Simulation summary

MgO, F incorporated on the O sublattice complexed with B incorporated on the Mg sublattice, charge +1, spin 1/2, about Cs symmetry, nucleus: Mg with 6 O at 2.04 to 2.11 Å and 1 B at 2.54 Å, 2.54 Å from the atom with the most spin, mean of 2 alike by DD-PBE0 on HSE06 geometries -> ²⁵Mg quadrupolar coupling constant CQ -1.38 MHz, spin density integrated over the atom's Voronoi cell 0.005 electrons
AlN, Zn incorporated on the Al sublattice complexed with Mg incorporated on the Al sublattice, charge +1, spin 3/2, about C1 symmetry, nucleus: Mg with 4 N at 1.98 to 2.25 Å, part of the defect, 2.25 Å from the atom with the most spin by PBEsol on HSE06 geometries (remark: the ground state is unsure) -> ²⁵Mg quadrupolar coupling constant CQ 14.0 MHz, spin density integrated over the atom's Voronoi cell 0.032 electrons
GaN, Mg incorporated on the Ga sublattice complexed with Fe incorporated on the Ga sublattice, charge 0, spin 2, about Cs symmetry, nucleus: Mg with 4 N at 2.02 to 2.14 Å, part of the defect, 3.15 Å from the atom with the most spin by HSE -> ²⁵Mg quadrupolar coupling constant CQ 9.23 MHz, η 0.41, spin density integrated over the atom's Voronoi cell -0.001 electrons, s-orbital spin population in the atom's PAW sphere 0.002 electrons, site-projected net spin of p character (PAW sphere) -0.001 electrons, d contribution to the site's PAW-sphere spin magnetisation -0.001 electrons
C [Fd-3m], Be on C's site next to Mg on C's site, charge 0, spin 1, about C3v symmetry, nucleus: Mg with 1 Be at 1.90 Å and 6 C at 2.00 to 2.18 Å, part of the defect, 2.0 Å from the atom with the most spin by PBEsol on HSE06 geometries -> ²⁵Mg quadrupolar coupling constant CQ -14.4 MHz, spin density integrated over the atom's Voronoi cell 0.095 electrons
bixbyite In2O3 [Ia-3, cubic], F in an interstitial position complexed with Mg incorporated on the In sublattice, charge -1, spin 1/2, on the In site with 6 O at a mean 2.18 Å, about C1 symmetry, nucleus: Mg with 6 O at 2.01 to 2.20 Å, part of the defect, 2.01 Å from the atom with the most spin by PBEsol on HSE06 geometries (remark: a lower, rearranged state exists) -> ²⁵Mg quadrupolar coupling constant CQ -8.17 MHz, spin density integrated over the atom's Voronoi cell -0.004 electrons
quartz (SiO2) [P3_221, trigonal], S incorporated on the O sublattice complexed with Mg incorporated on the Si sublattice, charge +1, spin 1/2, about C1 symmetry, nucleus: Mg with 4 O at 1.84 to 2.16 Å, part of the defect, 3.45 Å from the atom with the most spin by r2SCAN on HSE06 geometries (remark: this charge is never the stable one) -> ²⁵Mg quadrupolar coupling constant CQ 21.1 MHz, spin density integrated over the atom's Voronoi cell 0.000 electrons